Calculated properties

Within LAK on r²SCAN geometries, an O atom (bonded to 1 In and 3 Zn at 1.96 to 2.12 Å) in indium zinc oxide (amorphous, 1 In per 3 Zn) (quenched, defect-free, sample ID 2) (remark: such values missed their lab check; a learned potential made the glass) is found to have a ¹⁷O quadrupole coupling C_Q (eQV_zz/h) of 2.91 MHz. An O atom (bonded to 3 In and 1 Ga; 2.89 Å from the defect) at interstitial H (charge +1; as a hydroxyl; nearest metals Ga at 2.4 Å, Ga at 2.7 Å, In at 2.7 Å, Zn at 2.8 Å and Ga at 2.9 Å) in In-Ga-Zn oxide (amorphous, 2:3:1 metal atomic ratio) was studied in HSE06 on r²SCAN geometries (remark: such values missed their lab check; a learned potential made the glass), where its ¹⁷O quadrupole coupling C_Q (eQV_zz/h) equals -3.56 MHz. An O atom (neighbours In at 2.08 Å (which has 5 O), In at 2.11 Å (4 O), In at 2.15 Å (5 O); 2.4 Å from the defect) at an O vacancy (charge 0; the missing O was bonded to 4 In; nearest metals In at 1.7 Å, In at 2.1 Å, In at 2.2 Å, In at 2.4 Å and Ga at 3.4 Å) in amorphous In-Ga-Zn oxide (In:Ga:Zn = 3:1:2) was studied in r2SCAN meta-GGA (remark: such values missed their lab check; a learned potential made the glass; includes a lasting rearrangement of the glass), where its ¹⁷O quadrupole coupling C_Q (eQV_zz/h) equals 4.29 MHz and its quadrupolar asymmetry parameter η_Q equals 0.11. Within HSE06 on r²SCAN geometries, an O atom (bonded to 1 In and 3 Zn; 3.84 Å from the defect) at interstitial H (charge +1; as a hydroxyl; nearest metals Zn at 2.2 Å, Ga at 2.4 Å, Zn at 2.6 Å, Zn at 2.7 Å and In at 2.7 Å) in amorphous InGaZnO4 cooled from the melt at 270 K/ps (remark: such values missed their lab check; a learned potential made the glass) is found to have a ¹⁷O quadrupole coupling C_Q (eQV_zz/h) of 1.69 MHz. Within LAK on r²SCAN geometries, an O atom (bonded to 1 Ga and 2 Zn at 1.80 to 1.96 Å) in gallium zinc oxide (amorphous, 1 Ga per 2 Zn) (quenched, defect-free, sample ID 1) (remark: such values missed their lab check; a learned potential made the glass) is found to have a ¹⁷O quadrupole coupling C_Q (eQV_zz/h) of 4.30 MHz. An O atom (bonded to 3 In and 1 Zn; 3.02 Å from the defect) at an O vacancy holding two H (charge 0; as two H on metals; the missing O was bonded to 2 In and 2 Zn; nearest metals Zn at 1.9 Å, In at 2.2 Å, Zn at 2.5 Å, In at 2.5 Å and Zn at 3.0 Å) in amorphous In-Ga-Zn oxide (In:Ga:Zn = 3:1:1) was studied in HSE06 on r²SCAN geometries (remark: such values missed their lab check; a learned potential made the glass), where its ¹⁷O quadrupole coupling C_Q (eQV_zz/h) equals -2.42 MHz. An O atom (bonded to 1 In and 2 Ga; 3.86 Å from the defect) at interstitial H (charge -1; as H on metal; nearest metals In at 1.7 Å, Ga at 2.5 Å, Ga at 2.6 Å, Zn at 3.2 Å and Ga at 3.3 Å) in In-Ga-Zn oxide (amorphous, 2:2:1 metal atomic ratio) was studied in LAK on r²SCAN geometries (remark: such values missed their lab check; a learned potential made the glass; usually not the lowest form at this charge; includes a lasting rearrangement of the glass), where its ¹⁷O quadrupole coupling C_Q (eQV_zz/h) equals 4.36 MHz. Within HSE06 on r²SCAN geometries, an O atom (bonded to 3 In and 1 Zn at 2.02 to 2.25 Å) in amorphous In-Ga-Zn oxide (In:Ga:Zn = 4:1:1) (defect-free, quenched sample 4) (remark: such values missed their lab check; a learned potential made the glass) is found to have a ¹⁷O quadrupole coupling C_Q (eQV_zz/h) of 1.55 MHz. An O atom (bonded to 2 In and 2 Zn; to 2 In and 1 Zn without the defect; 3.29 Å from the defect) at an O vacancy holding one H (charge -1; as H on metal; the missing O was bonded to 3 In; nearest metals In at 1.9 Å, In at 2.2 Å, In at 2.4 Å, In at 2.5 Å and Ga at 3.6 Å) in amorphous In-Ga-Zn oxide (In:Ga:Zn = 5:1:6) was studied in r2SCAN meta-GGA (remark: such values missed their lab check; a learned potential made the glass; it may ionize in a larger cell; metals trap two of the electrons, and in HSE06 such forms are almost never as stable as charge +1; includes a lasting rearrangement of the glass), where its ¹⁷O quadrupole coupling C_Q (eQV_zz/h) equals 3.97 MHz and its quadrupolar asymmetry parameter η_Q equals 0.16. An O atom (bonded to 1 Ga and 3 Zn at 1.85 to 2.10 Å) (the lower in coupling of 2 such) in In-Ga-Zn oxide (amorphous, 1:1:4 metal atomic ratio) (quenched, defect-free, sample ID 1) was studied in LAK on r²SCAN geometries (remark: such values missed their lab check; a learned potential made the glass), where its ¹⁷O quadrupole coupling C_Q (eQV_zz/h) equals -1.79 MHz. Within r2SCAN meta-GGA, an O atom (bonded to 2 In and 1 Zn; 3.14 Å from the defect) at an O vacancy (charge +2; the missing O was bonded to 3 In; nearest metals In at 2.1 Å, In at 2.6 Å, In at 3.4 Å, In at 3.5 Å and In at 3.5 Å) in indium zinc oxide (amorphous, 2 In per 1 Zn) (remark: such values missed their lab check; a learned potential made the glass) is found to have a ¹⁷O quadrupole coupling C_Q (eQV_zz/h) of 4.44 MHz and a quadrupolar asymmetry parameter η_Q of 0.74. Within HSE06 on r²SCAN geometries, an O atom (bonded to 3 In; 2.62 Å from the defect) at an O vacancy (charge +2; the missing O was bonded to 4 In; nearest metals In at 2.2 Å, In at 2.5 Å, In at 2.9 Å, In at 3.0 Å and In at 3.6 Å) in In2O3 in the amorphous phase (remark: such values missed their lab check; a learned potential made the glass) is found to have a ¹⁷O quadrupole coupling C_Q (eQV_zz/h) of 6.20 MHz. Within LAK on r²SCAN geometries, an O atom (bonded to 1 In and 2 Ga; 3.61 Å from the defect) at interstitial H (charge +1; as a hydroxyl; nearest metals Ga at 2.4 Å, Zn at 2.7 Å, In at 2.7 Å, Ga at 2.8 Å and In at 3.0 Å) in In-Ga-Zn oxide (amorphous, 1:2:1 metal atomic ratio) (remark: such values missed their lab check; a learned potential made the glass) is found to have a ¹⁷O quadrupole coupling C_Q (eQV_zz/h) of 5.59 MHz. An O atom (bonded to 2 Ga and 1 Zn; 1.71 Å from the defect) at interstitial H (charge +1; as a hydroxyl; nearest metals Ga at 2.2 Å, Zn at 2.4 Å, Zn at 2.5 Å, Zn at 2.6 Å and Ga at 2.7 Å) in gallium zinc oxide (amorphous, 1 Ga per 1 Zn) was studied in r2SCAN meta-GGA (remark: such values missed their lab check; a learned potential made the glass), where its ¹⁷O quadrupole coupling C_Q (eQV_zz/h) equals 4.25 MHz and its quadrupolar asymmetry parameter η_Q equals 0.41. An O atom (bonded to 4 In; 3.83 Å from the defect) at interstitial H (charge -1; as H on metal; nearest metals In at 1.8 Å, Zn at 2.3 Å, Zn at 2.7 Å, Zn at 2.9 Å and Zn at 3.0 Å) in indium zinc oxide (amorphous, 1 In per 1 Zn) was studied in LAK on r²SCAN geometries (remark: such values missed their lab check; a learned potential made the glass; usually not the lowest form at this charge; includes a lasting rearrangement of the glass), where its ¹⁷O quadrupole coupling C_Q (eQV_zz/h) equals 0.92 MHz. An O atom (bonded to 1 In and 3 Zn; 3.93 Å from the defect) at an O vacancy (charge +2; the missing O was bonded to 3 In and 2 Zn; nearest metals Zn at 2.2 Å, In at 2.4 Å, In at 2.4 Å, Zn at 2.4 Å and In at 2.6 Å) in amorphous In-Zn oxide (In:Zn = 1:2) was studied in HSE06 on r²SCAN geometries (remark: such values missed their lab check; a learned potential made the glass), where its ¹⁷O quadrupole coupling C_Q (eQV_zz/h) equals 2.26 MHz. Within r2SCAN meta-GGA, an O atom (bonded to 2 In and 1 Ga; 3.58 Å from the defect) at interstitial H (charge -1; as a hydroxyl; nearest metals In at 2.4 Å, In at 2.7 Å, In at 2.7 Å, In at 2.8 Å and In at 3.0 Å) in indium gallium oxide (amorphous, 1 In per 2 Ga) (remark: such values missed their lab check; a learned potential made the glass; it may ionize in a larger cell; metals trap two of the electrons, and in HSE06 such forms are almost never as stable as charge +1; includes a lasting rearrangement of the glass) is found to have a ¹⁷O quadrupole coupling C_Q (eQV_zz/h) of 3.93 MHz and a quadrupolar asymmetry parameter η_Q of 0.36. An O atom (of a hydroxyl; neighbours In at 2.19 Å (which has 6 O), In at 2.23 Å (6 O), In at 2.40 Å (5 O); H at 0.980 Å; 0.98 Å from the defect) at interstitial H (charge +1; as a hydroxyl; nearest metals In at 2.6 Å, In at 2.6 Å, In at 2.9 Å, In at 3.2 Å and Ga at 3.4 Å) in amorphous In-Ga oxide (In:Ga = 2:1) was studied in LAK on r²SCAN geometries (remark: such values missed their lab check; a learned potential made the glass), where its ¹⁷O quadrupole coupling C_Q (eQV_zz/h) equals -6.23 MHz and its quadrupolar asymmetry parameter η_Q equals 0.40. Within LAK on r²SCAN geometries, an O atom (bonded to 3 Ga at 1.83 to 2.06 Å) in indium gallium oxide (amorphous, 1 In per 5 Ga) (quenched, defect-free, sample ID 2) (remark: such values missed their lab check; a learned potential made the glass) is found to have a ¹⁷O quadrupole coupling C_Q (eQV_zz/h) of 5.41 MHz. An O atom (bonded to 1 Ga and 3 Zn; 3.34 Å from the defect) at an O vacancy (charge 0; the missing O was bonded to 1 In, 1 Ga and 1 Zn; nearest metals Zn at 1.5 Å, Ga at 1.6 Å, In at 2.5 Å, Ga at 3.1 Å and Ga at 3.1 Å) in In-Ga-Zn oxide (amorphous, 1:3:2 metal atomic ratio) was studied in LAK on r²SCAN geometries (remark: such values missed their lab check; a learned potential made the glass), where its ¹⁷O quadrupole coupling C_Q (eQV_zz/h) equals -2.69 MHz. An O atom (bonded to 1 In and 2 Ga at 1.80 to 2.05 Å) in amorphous In-Ga oxide (In:Ga = 1:1) (defect-free, quenched sample 1) was studied in r2SCAN meta-GGA (remark: such values missed their lab check; a learned potential made the glass), where its ¹⁷O quadrupole coupling C_Q (eQV_zz/h) equals 5.73 MHz and its quadrupolar asymmetry parameter η_Q equals 0.54. Within HSE06 on r²SCAN geometries, an O atom (neighbours In at 2.17 Å (which has 6 O), In at 2.19 Å (5 O), In at 2.25 Å (5 O), In at 2.41 Å (6 O); 1.79 Å from the defect) at an O vacancy (charge +2; the missing O was bonded to 4 In; nearest metals In at 2.1 Å, In at 2.2 Å, In at 2.3 Å, In at 2.3 Å and In at 3.4 Å) in indium zinc oxide (amorphous, 5 In per 1 Zn) (remark: such values missed their lab check; a learned potential made the glass; includes a lasting rearrangement of the glass) is found to have a ¹⁷O quadrupole coupling C_Q (eQV_zz/h) of -3.50 MHz and a quadrupolar asymmetry parameter η_Q of 0.69. An O atom (bonded to 3 In and 1 Ga; 2.94 Å from the defect) at an O vacancy (charge 0; the missing O was bonded to 2 In and 1 Ga; nearest metals In at 1.6 Å, In at 1.8 Å, In at 2.7 Å, Ga at 2.8 Å and Ga at 3.4 Å) in amorphous In-Ga-Zn oxide (In:Ga:Zn = 2:1:1) was studied in HSE06 on r²SCAN geometries (remark: such values missed their lab check; a learned potential made the glass), where its ¹⁷O quadrupole coupling C_Q (eQV_zz/h) equals 4.16 MHz. An O atom (bonded to 1 In, 1 Ga and 1 Zn; to 1 In, 2 Ga and 1 Zn without the defect; 1.58 Å from the defect) at an O vacancy holding two H (charge +2; as one H on metal and a hydroxyl; the missing O was bonded to 2 In, 1 Ga and 1 Zn; nearest metals Zn at 1.9 Å, In at 2.2 Å, Ga at 2.4 Å, In at 2.6 Å and Zn at 3.2 Å) in In-Ga-Zn oxide (amorphous, 2:1:2 metal atomic ratio) was studied in HSE06 on r²SCAN geometries (remark: such values missed their lab check; a learned potential made the glass), where its ¹⁷O quadrupole coupling C_Q (eQV_zz/h) equals -3.70 MHz. An O atom (bonded to 3 In; 2.62 Å from the defect) at an O vacancy holding one H (charge +1; as H on metal; the missing O was bonded to 4 In; nearest metals In at 2.1 Å, In at 2.2 Å, In at 2.3 Å, In at 2.6 Å and In at 3.5 Å) in amorphous In-Ga-Zn oxide (In:Ga:Zn = 10:1:1) was studied in r2SCAN meta-GGA (remark: such values missed their lab check; a learned potential made the glass), where its ¹⁷O quadrupole coupling C_Q (eQV_zz/h) equals 5.15 MHz and its quadrupolar asymmetry parameter η_Q equals 0.34. Within LAK on r²SCAN geometries, an O atom (bonded to 1 In, 2 Ga and 1 Zn; 2.76 Å from the defect) at an O vacancy (charge +2; the missing O was bonded to 1 Ga and 2 Zn; nearest metals Zn at 2.4 Å, Zn at 2.5 Å, Ga at 2.7 Å, In at 2.9 Å and Ga at 3.4 Å) in amorphous In-Ga-Zn oxide (In:Ga:Zn = 5:1:3) (remark: such values missed their lab check; a learned potential made the glass; the sign means little, as η is near 1) is found to have a ¹⁷O quadrupole coupling C_Q (eQV_zz/h) of 3.19 MHz. An O atom (bonded to 2 In and 1 Ga; 3.93 Å from the defect) at an O vacancy (charge 0; the missing O was bonded to 1 In, 1 Ga and 1 Zn; nearest metals Ga at 1.4 Å, In at 1.8 Å, Zn at 2.4 Å, Zn at 3.2 Å and Zn at 3.3 Å) in In-Ga-Zn oxide (amorphous, 1:1:2 metal atomic ratio) was studied in LAK on r²SCAN geometries (remark: such values missed their lab check; a learned potential made the glass), where its ¹⁷O quadrupole coupling C_Q (eQV_zz/h) equals 5.21 MHz. Within LAK on r²SCAN geometries, an O atom (bonded to 3 In at 2.05 to 2.13 Å) in indium gallium oxide (amorphous, 3 In per 1 Ga) (quenched, defect-free, sample ID 2) (remark: such values missed their lab check; a learned potential made the glass) is found to have a ¹⁷O quadrupole coupling C_Q (eQV_zz/h) of 2.04 MHz.